First-principles data

| crystal | space group | functional | result |
|---|---|---|---|
| ScPdAu4 | C2/m | r2SCAN meta-GGA | bulk modulus K 150 GPa |
| Na2Ti3O7 | P2_1/m | r²SCAN + spin-orbit coupling | spin splitting of the valence band 0.00 meV; valence-band spin-splitting strength α_v 0.00 eV Å; conduction-electron spin splitting 0.00 meV; conduction-band spin-splitting coefficient α 0.00 eV Å |
| EuIrGa2 | Cmcm | r2SCAN meta-GGA | Ir–Ga nearest-neighbor distance 2.57 Å; Eu–Ir nearest-neighbor distance 2.96 Å |
| ScNiZn4 | C2/m | r2SCAN meta-GGA | CIELAB lightness 81; colour parameter a* 2; CIELAB yellow-blue coordinate b* 4; C*_ab 4 |